Relaxed structures from a DFT study of adsorbed atomic N on the (100) surface of TiN (Fm-3m); unreconstructed, with the step along [010], on the vicinal (501) surface with terraces 10.5 Å wide, one N per 8.4 Å of step

They can include metastable forms, forms that only their symmetry keeps from distorting, and reference structures, such as a clean host or a free molecule. Many lattices were held, and may come from another functional.

A slab (51 N and 50 Ti atoms), relaxed in PBEsol with the first 48 atoms held:
101
Lattice="8.4218 0 0 0 10.7357 0 0 0 23.9" pbc="T T F"
Ti 0 7.432 5.495
N 2.105 7.432 5.495
Ti 4.211 7.432 5.495
N 6.316 7.432 5.495
N 0 9.497 5.908
Ti 2.105 9.497 5.908
N 4.211 9.497 5.908
Ti 6.316 9.497 5.908
Ti 0 0.826 6.321
N 2.105 0.826 6.321
Ti 4.211 0.826 6.321
N 6.316 0.826 6.321
N 0 2.89 6.734
Ti 2.105 2.89 6.734
N 4.211 2.89 6.734
Ti 6.316 2.89 6.734
Ti 0 4.955 7.147
N 2.105 4.955 7.147
Ti 4.211 4.955 7.147
N 6.316 4.955 7.147
N 0 7.02 7.56
Ti 2.105 7.02 7.56
N 4.211 7.02 7.56
Ti 6.316 7.02 7.56
Ti 0 9.084 7.973
N 2.105 9.084 7.973
Ti 4.211 9.084 7.973
N 6.316 9.084 7.973
N 0 0.413 8.385
Ti 2.105 0.413 8.385
N 4.211 0.413 8.385
Ti 6.316 0.413 8.385
Ti 0 2.477 8.798
N 2.105 2.477 8.798
Ti 4.211 2.477 8.798
N 6.316 2.477 8.798
N 0 4.542 9.211
Ti 2.105 4.542 9.211
N 4.211 4.542 9.211
Ti 6.316 4.542 9.211
Ti 0 6.607 9.624
N 2.105 6.607 9.624
Ti 4.211 6.607 9.624
N 6.316 6.607 9.624
N 0 8.671 10.037
Ti 2.105 8.671 10.037
N 4.211 8.671 10.037
Ti 6.316 8.671 10.037
N 2.106 0.008 10.433
N 6.318 0.003 10.434
Ti 4.216 0.006 10.464
Ti 8.42 0.008 10.467
N 4.209 2.07 10.848
Ti 2.104 2.075 10.878
Ti 6.314 2.065 10.874
N 8.42 2.075 10.854
N 2.1 4.131 11.327
Ti 4.203 4.108 11.349
N 6.31 4.125 11.317
Ti 8.414 4.118 11.352
Ti 2.083 6.195 11.672
N 4.207 6.185 11.685
Ti 6.329 6.201 11.665
N 8.416 6.19 11.699
Ti 0.003 8.245 12.091
N 6.316 8.243 12.103
N 2.107 8.251 12.075
Ti 4.204 8.255 12.075
N 0.005 10.319 12.487
Ti 2.105 10.289 12.467
N 4.218 10.318 12.491
Ti 6.327 10.277 12.468
Ti 0.004 1.649 12.905
Ti 4.211 1.646 12.893
N 6.317 1.646 12.916
N 2.108 1.655 12.918
N 0.001 3.738 13.428
N 4.201 3.722 13.417
Ti 6.307 3.827 13.469
Ti 2.104 3.854 13.491
Ti 4.208 5.872 13.642
N 6.25 5.78 13.709
Ti 8.392 5.859 13.732
N 2.1 5.84 13.807
Ti 2.186 7.9 14.026
Ti 6.301 7.828 14.123
N 4.24 7.837 14.23
N 0.088 7.895 14.288
Ti 4.229 9.912 14.429
Ti 0.027 9.983 14.435
N 2.129 9.877 14.604
N 6.341 9.864 14.609
Ti 2.118 1.187 14.83
Ti 6.317 1.18 14.83
N 0.003 1.174 15.034
N 4.22 1.154 15.021
N 7.851 7.115 15.224
Ti 4.215 3.046 15.287
Ti -0.001 3.063 15.298
N 6.306 3.13 15.444
N 2.109 3.133 15.451

A slab (51 N and 50 Ti atoms), relaxed in PBEsol with the first 48 atoms held:
101
Lattice="8.4218 0 0 0 10.7357 0 0 0 23.9" pbc="T T F"
Ti 0 7.432 5.495
N 2.105 7.432 5.495
Ti 4.211 7.432 5.495
N 6.316 7.432 5.495
N 0 9.497 5.908
Ti 2.105 9.497 5.908
N 4.211 9.497 5.908
Ti 6.316 9.497 5.908
Ti 0 0.826 6.321
N 2.105 0.826 6.321
Ti 4.211 0.826 6.321
N 6.316 0.826 6.321
N 0 2.89 6.734
Ti 2.105 2.89 6.734
N 4.211 2.89 6.734
Ti 6.316 2.89 6.734
Ti 0 4.955 7.147
N 2.105 4.955 7.147
Ti 4.211 4.955 7.147
N 6.316 4.955 7.147
N 0 7.02 7.56
Ti 2.105 7.02 7.56
N 4.211 7.02 7.56
Ti 6.316 7.02 7.56
Ti 0 9.084 7.973
N 2.105 9.084 7.973
Ti 4.211 9.084 7.973
N 6.316 9.084 7.973
N 0 0.413 8.385
Ti 2.105 0.413 8.385
N 4.211 0.413 8.385
Ti 6.316 0.413 8.385
Ti 0 2.477 8.798
N 2.105 2.477 8.798
Ti 4.211 2.477 8.798
N 6.316 2.477 8.798
N 0 4.542 9.211
Ti 2.105 4.542 9.211
N 4.211 4.542 9.211
Ti 6.316 4.542 9.211
Ti 0 6.607 9.624
N 2.105 6.607 9.624
Ti 4.211 6.607 9.624
N 6.316 6.607 9.624
N 0 8.671 10.037
Ti 2.105 8.671 10.037
N 4.211 8.671 10.037
Ti 6.316 8.671 10.037
N 2.107 0.01 10.428
N 6.318 0.005 10.431
Ti 0.006 0.01 10.457
Ti 4.208 10.733 10.462
N 4.209 2.073 10.85
Ti 2.101 2.074 10.873
Ti 6.315 2.073 10.875
N 8.42 2.078 10.851
N 2.101 4.132 11.323
N 6.314 4.134 11.313
Ti 4.206 4.122 11.357
Ti 8.419 4.125 11.368
N 0 6.189 11.701
Ti 2.11 6.2 11.668
N 4.212 6.192 11.685
Ti 6.319 6.199 11.679
N 6.324 8.249 12.105
Ti 8.405 8.244 12.07
N 2.111 8.263 12.075
Ti 4.243 8.25 12.083
N 0.009 10.322 12.482
Ti 2.115 10.307 12.46
N 4.215 10.313 12.49
Ti 6.324 10.295 12.465
Ti 4.203 1.64 12.892
N 6.316 1.629 12.911
Ti 0 1.662 12.903
N 2.099 1.658 12.922
N 4.187 3.718 13.421
Ti 6.272 3.708 13.399
N 8.403 3.742 13.431
Ti 2.098 3.824 13.487
Ti 4.139 5.883 13.645
Ti 0.029 5.906 13.743
N 2.088 5.84 13.81
N 6.239 5.716 13.917
Ti 2.119 7.906 14.02
N 0.084 7.935 14.14
Ti 6.35 7.873 14.142
N 4.223 7.832 14.226
Ti 0.024 9.922 14.417
Ti 4.209 9.896 14.428
N 6.321 9.849 14.61
N 2.119 9.879 14.599
Ti 2.09 1.188 14.839
Ti 6.317 1.16 14.83
N 4.206 1.143 15.02
N 8.414 1.164 15.031
N 6.927 6.152 15.035
Ti 4.216 3.031 15.285
Ti 8.37 3.07 15.291
N 2.098 3.125 15.443
N 6.292 3.101 15.444

A slab (51 N and 50 Ti atoms), relaxed in PBEsol with the first 48 atoms held:
101
Lattice="8.4218 0 0 0 10.7357 0 0 0 23.9" pbc="T T F"
Ti 0 7.432 5.495
N 2.105 7.432 5.495
Ti 4.211 7.432 5.495
N 6.316 7.432 5.495
N 0 9.497 5.908
Ti 2.105 9.497 5.908
N 4.211 9.497 5.908
Ti 6.316 9.497 5.908
Ti 0 0.826 6.321
N 2.105 0.826 6.321
Ti 4.211 0.826 6.321
N 6.316 0.826 6.321
N 0 2.89 6.734
Ti 2.105 2.89 6.734
N 4.211 2.89 6.734
Ti 6.316 2.89 6.734
Ti 0 4.955 7.147
N 2.105 4.955 7.147
Ti 4.211 4.955 7.147
N 6.316 4.955 7.147
N 0 7.02 7.56
Ti 2.105 7.02 7.56
N 4.211 7.02 7.56
Ti 6.316 7.02 7.56
Ti 0 9.084 7.973
N 2.105 9.084 7.973
Ti 4.211 9.084 7.973
N 6.316 9.084 7.973
N 0 0.413 8.385
Ti 2.105 0.413 8.385
N 4.211 0.413 8.385
Ti 6.316 0.413 8.385
Ti 0 2.477 8.798
N 2.105 2.477 8.798
Ti 4.211 2.477 8.798
N 6.316 2.477 8.798
N 0 4.542 9.211
Ti 2.105 4.542 9.211
N 4.211 4.542 9.211
Ti 6.316 4.542 9.211
Ti 0 6.607 9.624
N 2.105 6.607 9.624
Ti 4.211 6.607 9.624
N 6.316 6.607 9.624
N 0 8.671 10.037
Ti 2.105 8.671 10.037
N 4.211 8.671 10.037
Ti 6.316 8.671 10.037
N 2.104 0.01 10.437
N 6.315 0.007 10.434
Ti 0.004 0.002 10.474
Ti 4.204 0.004 10.466
N 0.005 2.069 10.874
Ti 2.106 2.086 10.863
N 4.208 2.07 10.852
Ti 6.316 2.075 10.899
Ti 0.003 4.115 11.345
N 2.108 4.13 11.322
Ti 4.215 4.114 11.348
N 6.319 4.13 11.324
N 0.001 6.191 11.691
Ti 2.106 6.187 11.66
N 4.212 6.192 11.686
Ti 6.318 6.18 11.664
N 6.311 8.246 12.078
N 2.101 8.254 12.08
Ti 4.206 8.262 12.076
Ti 8.415 8.266 12.081
Ti 2.095 10.312 12.479
N 4.203 10.321 12.493
Ti 6.317 10.299 12.47
N 8.417 10.331 12.495
Ti 4.219 1.646 12.896
Ti 0.009 1.668 12.927
N 2.108 1.65 12.95
N 6.32 1.654 12.919
N 0.013 3.739 13.448
N 4.216 3.729 13.413
Ti 2.095 3.833 13.508
Ti 6.344 3.826 13.474
Ti 4.214 5.891 13.649
Ti 0.004 5.881 13.656
N 2.112 5.833 13.781
N 6.313 5.823 13.794
Ti 2.111 7.869 14.026
Ti 6.299 7.866 14.027
N 0.002 7.817 14.229
N 4.203 7.837 14.219
Ti 8.396 9.824 14.405
Ti 4.193 9.89 14.427
N 6.296 9.849 14.602
N 2.091 9.869 14.588
Ti 6.255 1.156 14.823
Ti 2.107 1.186 14.967
N 4.186 1.153 15.041
N 8.342 1.07 15.063
Ti 4.222 3.069 15.277
Ti 8.41 3.04 15.382
N 2.225 3.242 15.405
N 6.335 3.114 15.456
N 0.588 1.334 16.263

A slab (51 N and 50 Ti atoms), relaxed in PBEsol with the first 48 atoms held:
101
Lattice="8.4218 0 0 0 10.7357 0 0 0 23.9" pbc="T T F"
Ti 0 7.432 5.495
N 2.105 7.432 5.495
Ti 4.211 7.432 5.495
N 6.316 7.432 5.495
N 0 9.497 5.908
Ti 2.105 9.497 5.908
N 4.211 9.497 5.908
Ti 6.316 9.497 5.908
Ti 0 0.826 6.321
N 2.105 0.826 6.321
Ti 4.211 0.826 6.321
N 6.316 0.826 6.321
N 0 2.89 6.734
Ti 2.105 2.89 6.734
N 4.211 2.89 6.734
Ti 6.316 2.89 6.734
Ti 0 4.955 7.147
N 2.105 4.955 7.147
Ti 4.211 4.955 7.147
N 6.316 4.955 7.147
N 0 7.02 7.56
Ti 2.105 7.02 7.56
N 4.211 7.02 7.56
Ti 6.316 7.02 7.56
Ti 0 9.084 7.973
N 2.105 9.084 7.973
Ti 4.211 9.084 7.973
N 6.316 9.084 7.973
N 0 0.413 8.385
Ti 2.105 0.413 8.385
N 4.211 0.413 8.385
Ti 6.316 0.413 8.385
Ti 0 2.477 8.798
N 2.105 2.477 8.798
Ti 4.211 2.477 8.798
N 6.316 2.477 8.798
N 0 4.542 9.211
Ti 2.105 4.542 9.211
N 4.211 4.542 9.211
Ti 6.316 4.542 9.211
Ti 0 6.607 9.624
N 2.105 6.607 9.624
Ti 4.211 6.607 9.624
N 6.316 6.607 9.624
N 0 8.671 10.037
Ti 2.105 8.671 10.037
N 4.211 8.671 10.037
Ti 6.316 8.671 10.037
N 2.104 0.01 10.438
N 6.314 0.007 10.427
Ti 4.209 0.007 10.466
Ti 8.42 0.004 10.465
N 0 2.071 10.848
Ti 2.103 2.084 10.875
N 4.209 2.075 10.852
Ti 6.318 2.072 10.872
N 2.103 4.126 11.337
N 6.321 4.128 11.321
Ti 8.417 4.112 11.345
Ti 4.219 4.112 11.362
Ti 2.101 6.185 11.669
N 4.21 6.19 11.692
Ti 6.319 6.187 11.669
N 8.42 6.184 11.692
Ti 0.003 8.25 12.073
N 6.314 8.245 12.08
N 2.101 8.253 12.084
Ti 4.199 8.261 12.08
Ti 2.101 10.312 12.477
N 4.203 10.321 12.492
Ti 6.304 10.289 12.455
N 8.415 10.317 12.485
Ti 4.193 1.646 12.899
N 6.317 1.642 12.907
Ti 0.012 1.654 12.89
N 2.105 1.654 12.944
N 0.004 3.724 13.444
N 4.214 3.727 13.433
Ti 2.108 3.787 13.512
Ti 6.31 3.829 13.458
Ti 0.002 5.876 13.658
Ti 4.205 5.886 13.657
N 2.1 5.828 13.791
N 6.314 5.82 13.797
Ti 2.102 7.87 14.032
Ti 6.311 7.868 14.028
N 4.201 7.836 14.221
N 8.421 7.83 14.22
Ti 4.202 9.893 14.429
Ti 8.407 9.886 14.413
N 6.303 9.843 14.595
N 2.104 9.876 14.606
Ti 6.316 1.137 14.808
Ti 2.07 1.173 14.946
N 4.212 1.15 15.021
N 8.366 1.111 14.954
Ti 4.324 3.048 15.285
Ti 8.387 2.992 15.369
N 6.35 3.09 15.463
N 2.215 3.283 15.488
N 1.612 2.542 16.455

A slab (51 N and 50 Ti atoms), relaxed in PBEsol with the first 48 atoms held:
101
Lattice="8.4218 0 0 0 10.7357 0 0 0 23.9" pbc="T T F"
Ti 0 7.432 5.495
N 2.105 7.432 5.495
Ti 4.211 7.432 5.495
N 6.316 7.432 5.495
N 0 9.497 5.908
Ti 2.105 9.497 5.908
N 4.211 9.497 5.908
Ti 6.316 9.497 5.908
Ti 0 0.826 6.321
N 2.105 0.826 6.321
Ti 4.211 0.826 6.321
N 6.316 0.826 6.321
N 0 2.89 6.734
Ti 2.105 2.89 6.734
N 4.211 2.89 6.734
Ti 6.316 2.89 6.734
Ti 0 4.955 7.147
N 2.105 4.955 7.147
Ti 4.211 4.955 7.147
N 6.316 4.955 7.147
N 0 7.02 7.56
Ti 2.105 7.02 7.56
N 4.211 7.02 7.56
Ti 6.316 7.02 7.56
Ti 0 9.084 7.973
N 2.105 9.084 7.973
Ti 4.211 9.084 7.973
N 6.316 9.084 7.973
N 0 0.413 8.385
Ti 2.105 0.413 8.385
N 4.211 0.413 8.385
Ti 6.316 0.413 8.385
Ti 0 2.477 8.798
N 2.105 2.477 8.798
Ti 4.211 2.477 8.798
N 6.316 2.477 8.798
N 0 4.542 9.211
Ti 2.105 4.542 9.211
N 4.211 4.542 9.211
Ti 6.316 4.542 9.211
Ti 0 6.607 9.624
N 2.105 6.607 9.624
Ti 4.211 6.607 9.624
N 6.316 6.607 9.624
N 0 8.671 10.037
Ti 2.105 8.671 10.037
N 4.211 8.671 10.037
Ti 6.316 8.671 10.037
N 6.321 0.007 10.434
Ti 0.002 0.013 10.46
N 2.107 0.002 10.453
Ti 4.214 0 10.477
N 0.004 2.069 10.853
Ti 2.111 2.072 10.888
N 4.214 2.075 10.851
Ti 6.319 2.076 10.878
Ti 0.002 4.099 11.35
N 2.106 4.135 11.321
N 6.318 4.129 11.319
Ti 4.211 4.117 11.356
Ti 2.1 6.203 11.669
N 4.206 6.194 11.694
Ti 6.308 6.186 11.657
N 8.417 6.193 11.685
N 2.104 8.249 12.107
N 6.313 8.248 12.077
Ti 0.027 8.281 12.083
Ti 4.179 8.265 12.086
N 0.003 10.315 12.513
Ti 2.101 10.286 12.476
N 4.217 10.322 12.491
Ti 6.326 10.292 12.468
Ti 0.018 1.629 12.902
Ti 4.212 1.647 12.897
N 2.115 1.661 12.918
N 6.325 1.651 12.922
N 0.005 3.718 13.418
N 4.219 3.734 13.418
Ti 2.114 3.839 13.476
Ti 6.322 3.841 13.469
Ti 8.407 5.874 13.638
Ti 4.21 5.89 13.66
N 2.104 5.836 13.796
N 6.307 5.826 13.789
Ti 6.301 7.861 14.016
Ti 2.088 7.838 14.138
N 8.342 7.791 14.113
N 4.205 7.849 14.231
Ti 4.284 9.927 14.429
Ti 8.401 9.857 14.524
N 6.341 9.864 14.611
Ti 2.155 1.239 14.835
Ti 6.326 1.191 14.837
N 2.195 9.914 14.816
N 0.021 1.157 15.026
N 4.243 1.18 15.018
Ti 0.005 3.051 15.288
Ti 4.242 3.075 15.286
N 6.337 3.142 15.448
N 2.107 3.148 15.459
N 1.499 9.06 15.625

A slab (51 N and 50 Ti atoms), relaxed in PBEsol with the first 48 atoms held:
101
Lattice="8.4218 0 0 0 10.7357 0 0 0 23.9" pbc="T T F"
Ti 0 7.432 5.495
N 2.105 7.432 5.495
Ti 4.211 7.432 5.495
N 6.316 7.432 5.495
N 0 9.497 5.908
Ti 2.105 9.497 5.908
N 4.211 9.497 5.908
Ti 6.316 9.497 5.908
Ti 0 0.826 6.321
N 2.105 0.826 6.321
Ti 4.211 0.826 6.321
N 6.316 0.826 6.321
N 0 2.89 6.734
Ti 2.105 2.89 6.734
N 4.211 2.89 6.734
Ti 6.316 2.89 6.734
Ti 0 4.955 7.147
N 2.105 4.955 7.147
Ti 4.211 4.955 7.147
N 6.316 4.955 7.147
N 0 7.02 7.56
Ti 2.105 7.02 7.56
N 4.211 7.02 7.56
Ti 6.316 7.02 7.56
Ti 0 9.084 7.973
N 2.105 9.084 7.973
Ti 4.211 9.084 7.973
N 6.316 9.084 7.973
N 0 0.413 8.385
Ti 2.105 0.413 8.385
N 4.211 0.413 8.385
Ti 6.316 0.413 8.385
Ti 0 2.477 8.798
N 2.105 2.477 8.798
Ti 4.211 2.477 8.798
N 6.316 2.477 8.798
N 0 4.542 9.211
Ti 2.105 4.542 9.211
N 4.211 4.542 9.211
Ti 6.316 4.542 9.211
Ti 0 6.607 9.624
N 2.105 6.607 9.624
Ti 4.211 6.607 9.624
N 6.316 6.607 9.624
N 0 8.671 10.037
Ti 2.105 8.671 10.037
N 4.211 8.671 10.037
Ti 6.316 8.671 10.037
N 2.104 0.007 10.433
Ti 0.002 0.007 10.454
Ti 4.21 0.003 10.479
N 6.319 0.002 10.457
N 0.002 2.071 10.85
Ti 2.11 2.076 10.873
N 4.215 2.068 10.853
Ti 6.319 2.074 10.87
N 2.109 4.129 11.319
N 6.318 4.124 11.321
Ti 0.003 4.111 11.354
Ti 4.211 4.105 11.354
Ti 2.1 6.184 11.661
N 4.209 6.188 11.686
Ti 6.316 6.189 11.668
N 8.421 6.193 11.69
N 2.101 8.249 12.082
Ti 4.218 8.264 12.079
N 6.314 8.251 12.079
Ti 8.41 8.272 12.082
N 0.006 10.316 12.505
Ti 2.111 10.302 12.467
N 4.212 10.317 12.493
Ti 6.323 10.302 12.498
Ti 4.248 1.637 12.9
N 6.327 1.648 12.936
Ti 8.402 1.634 12.889
N 2.113 1.656 12.918
N 0.013 3.725 13.414
N 4.221 3.717 13.426
Ti 2.122 3.844 13.465
Ti 6.326 3.824 13.491
Ti 4.201 5.875 13.647
Ti 0.006 5.884 13.655
N 2.103 5.829 13.795
N 6.316 5.802 13.807
Ti 6.289 7.798 14.008
Ti 2.095 7.861 14.029
N 4.191 7.828 14.209
N 8.405 7.84 14.215
Ti 4.133 9.878 14.419
Ti 0.024 9.904 14.524
N 2.083 9.864 14.618
N 6.244 9.781 14.655
Ti 2.119 1.196 14.822
Ti 6.369 1.172 14.943
N 4.223 1.143 15.022
N 0.074 1.246 14.967
Ti 4.219 3.038 15.294
Ti 0.042 3.094 15.284
N 2.136 3.145 15.45
N 6.322 3.124 15.451
N 6.89 10.161 15.817

A slab (51 N and 50 Ti atoms), relaxed in PBEsol with the first 48 atoms held:
101
Lattice="8.4218 0 0 0 10.7357 0 0 0 23.9" pbc="T T F"
Ti 0 7.432 5.495
N 2.105 7.432 5.495
Ti 4.211 7.432 5.495
N 6.316 7.432 5.495
N 0 9.497 5.908
Ti 2.105 9.497 5.908
N 4.211 9.497 5.908
Ti 6.316 9.497 5.908
Ti 0 0.826 6.321
N 2.105 0.826 6.321
Ti 4.211 0.826 6.321
N 6.316 0.826 6.321
N 0 2.89 6.734
Ti 2.105 2.89 6.734
N 4.211 2.89 6.734
Ti 6.316 2.89 6.734
Ti 0 4.955 7.147
N 2.105 4.955 7.147
Ti 4.211 4.955 7.147
N 6.316 4.955 7.147
N 0 7.02 7.56
Ti 2.105 7.02 7.56
N 4.211 7.02 7.56
Ti 6.316 7.02 7.56
Ti 0 9.084 7.973
N 2.105 9.084 7.973
Ti 4.211 9.084 7.973
N 6.316 9.084 7.973
N 0 0.413 8.385
Ti 2.105 0.413 8.385
N 4.211 0.413 8.385
Ti 6.316 0.413 8.385
Ti 0 2.477 8.798
N 2.105 2.477 8.798
Ti 4.211 2.477 8.798
N 6.316 2.477 8.798
N 0 4.542 9.211
Ti 2.105 4.542 9.211
N 4.211 4.542 9.211
Ti 6.316 4.542 9.211
Ti 0 6.607 9.624
N 2.105 6.607 9.624
Ti 4.211 6.607 9.624
N 6.316 6.607 9.624
N 0 8.671 10.037
Ti 2.105 8.671 10.037
N 4.211 8.671 10.037
Ti 6.316 8.671 10.037
N 2.105 0.011 10.434
N 6.317 0.011 10.434
Ti 0 0.01 10.477
Ti 4.211 0 10.468
N 0 2.084 10.858
Ti 2.093 2.08 10.881
N 4.211 2.072 10.85
Ti 6.328 2.08 10.881
Ti 0 4.138 11.343
N 2.105 4.13 11.318
Ti 4.211 4.122 11.344
N 6.317 4.13 11.318
N 0 6.192 11.703
Ti 2.06 6.185 11.662
N 4.211 6.193 11.689
Ti 6.361 6.185 11.662
Ti 0 8.238 12.08
N 2.106 8.248 12.085
N 6.316 8.248 12.085
Ti 4.211 8.251 12.08
N 0 10.302 12.493
Ti 2.109 10.304 12.475
N 4.211 10.31 12.491
Ti 6.313 10.304 12.475
Ti 0 1.625 12.907
Ti 4.211 1.632 12.887
N 2.097 1.655 12.923
N 6.325 1.655 12.923
N 0 3.742 13.425
N 4.211 3.728 13.421
Ti 2.139 3.818 13.452
Ti 6.283 3.818 13.452
Ti 4.211 5.896 13.644
N 2.121 5.823 13.769
N 6.301 5.823 13.769
Ti 2.112 7.872 14.034
Ti 6.31 7.872 14.034
Ti 0 5.81 14.119
N 4.211 7.837 14.223
N 0 7.856 14.201
Ti 0 9.881 14.425
Ti 4.211 9.885 14.427
N 2.101 9.869 14.609
N 6.32 9.869 14.609
Ti 2.03 1.181 14.842
Ti 6.392 1.181 14.842
N 4.211 1.137 15.002
N 0 1.161 15.028
Ti 4.211 3.003 15.279
N 2.174 3.094 15.402
N 6.248 3.094 15.402
Ti 0 3.339 15.376
N 0 5.117 15.782

A slab (51 N and 50 Ti atoms), relaxed in PBEsol with the first 48 atoms held:
101
Lattice="8.4218 0 0 0 10.7357 0 0 0 23.9" pbc="T T F"
Ti 0 7.432 5.495
N 2.105 7.432 5.495
Ti 4.211 7.432 5.495
N 6.316 7.432 5.495
N 0 9.497 5.908
Ti 2.105 9.497 5.908
N 4.211 9.497 5.908
Ti 6.316 9.497 5.908
Ti 0 0.826 6.321
N 2.105 0.826 6.321
Ti 4.211 0.826 6.321
N 6.316 0.826 6.321
N 0 2.89 6.734
Ti 2.105 2.89 6.734
N 4.211 2.89 6.734
Ti 6.316 2.89 6.734
Ti 0 4.955 7.147
N 2.105 4.955 7.147
Ti 4.211 4.955 7.147
N 6.316 4.955 7.147
N 0 7.02 7.56
Ti 2.105 7.02 7.56
N 4.211 7.02 7.56
Ti 6.316 7.02 7.56
Ti 0 9.084 7.973
N 2.105 9.084 7.973
Ti 4.211 9.084 7.973
N 6.316 9.084 7.973
N 0 0.413 8.385
Ti 2.105 0.413 8.385
N 4.211 0.413 8.385
Ti 6.316 0.413 8.385
Ti 0 2.477 8.798
N 2.105 2.477 8.798
Ti 4.211 2.477 8.798
N 6.316 2.477 8.798
N 0 4.542 9.211
Ti 2.105 4.542 9.211
N 4.211 4.542 9.211
Ti 6.316 4.542 9.211
Ti 0 6.607 9.624
N 2.105 6.607 9.624
Ti 4.211 6.607 9.624
N 6.316 6.607 9.624
N 0 8.671 10.037
Ti 2.105 8.671 10.037
N 4.211 8.671 10.037
Ti 6.316 8.671 10.037
N 6.316 0.008 10.433
N 2.105 0.002 10.463
Ti 4.224 0.011 10.456
Ti 8.408 0.011 10.456
N 0 2.073 10.849
N 4.211 2.073 10.849
Ti 2.105 2.081 10.859
Ti 6.316 2.08 10.88
N 2.105 4.12 11.325
N 6.316 4.132 11.324
Ti 4.214 4.107 11.357
Ti 8.419 4.107 11.357
Ti 2.105 6.188 11.664
N 4.212 6.189 11.691
Ti 6.316 6.189 11.663
N 8.421 6.189 11.691
N 2.105 8.245 12.081
Ti 0.007 8.268 12.085
Ti 4.204 8.268 12.085
N 6.316 8.25 12.086
Ti 2.105 10.301 12.498
N 4.217 10.318 12.504
Ti 6.316 10.299 12.453
N 8.416 10.318 12.504
Ti 0.017 1.638 12.894
N 2.105 1.647 12.931
Ti 4.194 1.638 12.894
N 6.316 1.654 12.919
N 4.215 3.722 13.423
N 8.418 3.722 13.423
Ti 2.105 3.841 13.487
Ti 6.316 3.853 13.471
Ti 4.216 5.885 13.656
Ti 8.417 5.885 13.656
N 2.105 5.803 13.817
N 6.316 5.834 13.806
Ti 2.105 7.78 14.009
Ti 6.316 7.868 14.037
N 0.01 7.845 14.221
N 4.201 7.845 14.221
N 2.105 9.865 14.42
Ti 4.267 9.903 14.472
Ti 8.365 9.903 14.472
N 6.316 9.862 14.622
Ti 6.316 1.19 14.829
Ti 2.105 1.186 14.936
N 4.223 1.169 15.007
N 8.41 1.169 15.007
Ti 4.227 3.054 15.287
Ti 8.405 3.054 15.287
N 2.105 3.123 15.449
N 6.316 3.138 15.453
N 2.105 9.987 15.76
